Calculated properties

Within N12-SX, NaCl-type RaO(110) surface (22.1-Å-thick slab) is found to have an ionization energy of 2.89 eV.
Within CHGNet 0.3.0 (machine-learned potential), triclinic Ba3Ti3PO8 in P1, No. 1 (intermediate pair configuration) is found to have an interaction energy of the pair (negative for attraction) of -3.042 eV.
orthorhombic Ti3TaNb2GeSi2 in Amm2, No. 38 was studied in HISS+SOC, where its volume equals 15.7 Å³/atom.
Se substituting for O in alpha-PbO2-type GeO2 in Pbcn (1 in 16) was studied in DFT-r2SCAN, where its substitution energy equals 7.08 eV.
monoclinic Sr2CoReO6 in P2_1/c, No. 14 was studied in r²SCAN+rVV10 (remark: not the ground state), where its largest spin moment on one atom equals 2.570 μB.
orthorhombic ordered AgCl0.5Br0.5 in Fmm2, No. 42 was studied in DFT-HSE06, where its calculated band gap equals 2.71 eV.
A neutral manganese-site vacancy in hexagonal MnPdP in P-62m, No. 189 (27-atom supercell) was studied in PBEsol+DMFT, where its largest lasting moment of a d shell in the paramagnet equals 2.479 μB and its largest instantaneous moment of a d shell equals 2.903 μB.
orthorhombic MgCd2S3(100) surface in Cmc2_1, No. 36 (18.4-Å-thick slab) was studied in r²SCAN+D3(BJ), where its calculated smallest direct gap equals 2.607 eV.
The (100) surface of SrAu2P in I-4m2 (6.5 Å film) was studied in DFT-PBEsol, where its surface energy equals 0.85 J/m2.
A palladium atom occupying a cobalt lattice site (next to 8 Co and 4 Fe) in tetragonal FeCo2Ni2 in I4mm, No. 107 (1 in every 18 substituted) was studied in MACE-MPA-0 (machine-learned potential), where its substitution energy equals 0.23 eV.
monoclinic Sr2CN2ClBr in Cm, No. 8 was studied in vdW-DF-C09 (remark: doubtful: it includes the strain energy of another functional's geometry), where its energy of formation equals -1.88 eV/atom.
Within DFT-PBEsol, rhombohedral KBiSSe in R3m, No. 160 is found to have a mean electron mass of 0.20 m_e.